[GGA-PBEsol] In2Al3As5 (Imm2), (100) surface, 4.1 Å film: computed lowest direct bandgap = 1.747 eV
[GGA-PBEsol] AgCoO2 (R-3m): computed energy band gap = 0.24 eV
[GGA-PBEsol] Nb2Ta5C7 (C2/m), N_C (site 2 of 4), 14.3% N doping: cell parameter a = 9.931 Å, lattice parameter b = 4.427 Å, c lattice constant = 7.024 Å, doped-site bond distance d_avg, averaged over the 6 nearest neighbours = 2.249 Å, relative change in mean atomic volume = -0.524 %
[PBEsol+D3(BJ)] 14H-cadmium diiodide, atomically thin sheet, 2-layer slab: IP = 6.18 eV
[WC] B1 rubidium bromide, S_Br, 6.25% S doping: computed largest eigenvalue gap in the neighborhood of the Fermi level = 3.577 eV, computed E_gap (HOMO-LUMO) = 0.000 eV [measured: undoped RbBr (rocksalt, Fm-3m): band gap 7.4 eV]
[MACE-MPA-0+D3(BJ) (machine-learned potential)] titanium(IV) oxide(11-20) (P6222), 12.4 Å thick: surface energy per unit area = 0.75 J/m^2 [measured: TiO2 (rutile, P42/mnm): mean surface energy 2.2 J/m² (anhydrous surface)]
[HSE] Al4P3As (Amm2): computed largest eigenvalue gap in the neighborhood of the Fermi level = 2.047 eV, computed E_gap (HOMO-LUMO) = 2.047 eV
[GGA-PBEsol] Ba6SiGeO10 (I-42m) (remark: doubtful): hole conductivity effective mass (directional harmonic mean) = 1.125 m₀
[GGA-PBEsol] Zn3LaSi2 (P6/mmm), neutral V_La, calculated in a cell of 36 atoms: mean density of states in a window of roughly ±0.4 eV centred on E_F = 0.399 states/eV per atom
[GGA-PBEsol] indium monophosphide, (110)-oriented slab, approximately 8 Å thick, with Sb on the outermost P sites: IP = 4.25 eV
[PET-MAD-S 1.6 (machine-learned potential)] GeSi7 (P-4m2), B_Si (site 4 of 4), -3% biaxial strain in the (001) plane, 1/28 doping: substitution energy = 0.34 eV
[r²SCAN] GaAlIn2As3Sb (Pmm2): E_form = -0.38 eV per atom
[rVV10] WMoTe4 (Pmmn), sheet, 4 layers: electron affinity χ = 4.00 eV
[GGA-PBEsol] Co2BaAs2(101) (I4/mmm), 3.7 Å thick: net magnetization = 0.36 μB/atom
[GGA-PBE] cristobalite-type boron arsenate(100) (I-4), 4.6 Å thick: electron affinity χ = 3.63 eV
[r²SCAN] nickel tungsten oxide (P2/c), neutral V_Ni, calculated in a cell of 24 atoms (remark: not the ground state): mean outward relaxation of the nearest neighbours around the defect = 0.117 Å, largest displacement magnitude among host-lattice atoms = 0.138 Å
[DFT-LDA] Ag3In, (111) film, about 10 Å thick, with Cd for the outermost Ag: electron work function = 4.27 eV
[GGA-PBEsol] AlBN2(010) (Pmc21), 10.0 Å thick: IP = 5.31 eV
[GGA-PBEsol] GaIn2N3 (P3m1): cell parameter a = 3.411 Å, c lattice constant = 16.71 Å
[GGA-PBE] Ge4SiC3 (P3m1), (11-20) surface, 6.7 Å film: computed energy band gap = 0.00 eV
[r²SCAN+rVV10] M'-type yttrium orthotantalate, neutral V_O (4-fold site), 24-atom cell, μ_i = μ_i(pure element): formation enthalpy = 6.48 eV
[GGA-PBE] PbMg(001) (C2/m), 16.1 Å thick: surface energy per unit area = 0.35 J/m^2
[PET-OMat-S (machine-learned potential)] YKS2(11-20) (R-3m), 6.1 Å thick: surface energy per unit area = 0.72 J/m^2
[GGA-PBEsol] RbMgHBr2 (Pmmm), neutral Br vacancy, 30-atom cell: largest displacement magnitude among host-lattice atoms = 0.077 Å
[LAK] cubic disilver oxide (Pn-3m), F_O, 1-in-8 replacement: computed E_gap (HOMO-LUMO) = 0.000 eV
[GGA-PBEsol] InAlP2 (P-4m2), under -1% of biaxial strain in the (001) plane: cell parameter a = 3.970 Å, c lattice constant = 11.44 Å
[r²SCAN+SOC] CdSiBi2 (I-42d) (remark: doubtful: it includes the strain energy of another functional's geometry): E_form = 0.23 eV per atom
[r²SCAN] PtTiSi2(010) (Pmn21), 10.9 Å thick: mean density of states in a window of roughly ±0.2 eV centred on E_F = 0.448 states/eV per atom
[PBE+D3(BJ)] HfSSe (P3m1), atomically thin sheet, 5-layer slab: electron affinity χ = 5.10 eV
[r²SCAN] ScSn3 (P63/mmc): mean density of states in a window of roughly ±0.2 eV centred on E_F = 0.590 states/eV per atom
[DFT-LDA] hexagonal close-packed yttrium: mean density of states in a window of roughly ±0.2 eV centred on E_F = 1.951 states/eV per atom
[GGA-PBEsol] cadmium difluoride (I4/mmm), O_F, -1.2% equibiaxial strain parallel to (001), O doping level 4.17%: cell parameter a = 3.761 Å, c lattice constant = 5.447 Å, doped-site bond distance d_avg, averaged over the 4 nearest neighbours = 2.296 Å, relative change in mean atomic volume = 0.211 %